Simulation summary

With PET-OMat-S (machine-learned potential), we obtain for Pt6FeCr (P4/mmm) (m/n superlattice, m = 1, n = 1) a bulk modulus of 184 GPa.
With PBEsol, we obtain for TlNb3 (Pm-3n) a DOS within ~0.4 eV of E_F of 1.308 states/eV per atom.